Calculated properties

r2SCAN meta-GGA gives ScZrZnGa (space group F-43m, cubic) a wavelength of the reflectance dip of 510 nm and a reflectance at the dip of 48 %. r2SCAN meta-GGA gives Sr2NiPdP2 (space group P-6m2, hexagonal) a wavelength of the reflectance dip of 540 nm and a reflectance at the dip of 44 %. r2SCAN meta-GGA gives ordered Ba0.75Sr0.25Mg2 (space group R3m, rhombohedral) a wavelength of the reflectance dip of 480 nm and a reflectance at the dip of 48 %. r2SCAN meta-GGA gives TiIrPtZn (space group F-43m, cubic) a wavelength of the reflectance dip of 480 nm and a reflectance at the dip of 42 %.